DFT results

Al2SnSe (I-42d)
functional: r2SCAN
G_Hill: 28.19 GPa
Hill-averaged Young's modulus: 71.73 GPa
elastic stiffness coefficient c11: 75.98 GPa
elastic stiffness coefficient c12: 43.06 GPa
elastic stiffness coefficient c13: 38.51 GPa

Li₆AuCu₃ (#5)
functional: SevenNet-l3i5 (machine-learned potential)
G_Hill: 13.85 GPa
Hill-averaged Young's modulus: 37.46 GPa
isotropic Poisson ratio (VRH): 0.352
longitudinal sound speed in the polycrystalline material: 3.463 km s⁻¹
shear sound speed (polycrystalline): 1.653 km s⁻¹
Debye temperature ΘD from the average sound velocity: 229.3 K